AsLa8P3Te4 [R-3m, #166] | r2SCAN+rVV10 | 5d-projected local density of states at the Fermi level per eV per lanthanum atom 0.68 | 4f-projected local density of states at the Fermi level per eV per lanthanum atom 0.092 | 4s-projected local density of states at the Fermi level per eV per arsenic atom 0.002 | 4p-projected local density of states at the Fermi level per eV per arsenic atom 0.065 | 3p-projected local density of states at the Fermi level per eV per phosphorus atom 0.056 | 5s-projected local density of states at the Fermi level per eV per tellurium atom 0.002
MgMn2Pt9 [P4/mmm, #123] | r2SCAN | average QTAIM charge of Mg 1.66 e | average QTAIM charge of Mn 1.13 e | average QTAIM charge of Pt -0.44 e
W4Mn [I4/m] | r2SCAN | 5d-projected local density of states at the Fermi level per eV per tungsten atom 0.68 | 3d-projected local density of states at the Fermi level per eV per manganese atom 1.02
B4Ba5O14Te [P4/mnc, #128] | HSE06 | calculated energy gap 4.66 eV
Se4SnV [C2/m, #12] | r2SCAN+rVV10 | V–Se nearest-neighbor distance 2.54 Å | Sn–Se nearest-neighbor distance 2.68 Å
Fe4La3O12Sr [Pm, #6] | r2SCAN+U | average Bader volume of Sr 15.5 Å³ | average Bader volume of La 17.4 Å³ | average Bader volume of Fe 7.1 Å³ | average Bader volume of O 12.0 Å³
CrS3Si [R-3, #148] | HSE06 | calculated energy gap 2.49 eV
As2O7Zn2 [C2/m, #12] | r2SCAN | shear elastic modulus 23.3 GPa | Young's modulus 65.8 GPa | negative ratio of transverse to axial strain 0.41 | theoretical density 4.99 g/cm³ | B 114 GPa | universal anisotropy index (5G_V/G_R + K_V/K_R − 6) 31
Pd3PtSi2 [Pmc2_1, #26] | r2SCAN | 4d-projected local density of states at the Fermi level per eV per palladium atom 0.090 | 5d-projected local density of states at the Fermi level per eV per platinum atom 0.14 | 3p-projected local density of states at the Fermi level per eV per silicon atom 0.21
Al2Sr3Zn3 [Cmcm, #63] | r2SCAN (remark: metallic, and in good metals electrons carry most of the heat) | B/G 1.57 | longitudinal sound velocity 4.05 km/s | transverse wave speed c_T 2.37 km/s | average sound velocity 2.63 km/s | Debye temperature T_D 264 K | theoretical minimum κ_L 0.56 W/m-K
Ba2Ag6In [P-3m1] | r2SCAN | real dielectric function ε_1(633 nm) -11 | ε_2 at 633 nm 16
Br6Li2Pt [P-31m, #162] | r2SCAN+rVV10 | average Bader volume of Li 3.6 Å³ | average Bader volume of Pt 16.0 Å³ | average Bader volume of Br 34.2 Å³
Ca4F10Na [C2/m, #12] | r2SCAN | separation of the valence-band edges of the two spin channels 0.06 eV
Co2ScSbO6 [R3] | r2SCAN+U | relative change in magnetic moment per unit volumetric strain, (dM/M)/(dV/V) 0.08 | B 188 GPa
F3Sb [Ama2, #40] | r2SCAN+rVV10 | m*_DOS (electrons) 1.7 mₑ | CB effective density of states at 300 K 5.6e+19 cm^-3 | gap to the next-higher conduction band 1.38 eV | hole effective mass 2.7 mₑ | m_dh* 3.8 mₑ | valence-band effective DOS at 300 K 1.9e+20 cm^-3
Co2Ge2Mg [I4/mmm, #139] | r2SCAN | ρλ along the worst axis 17.3 ×10⁻¹⁶ Ω m²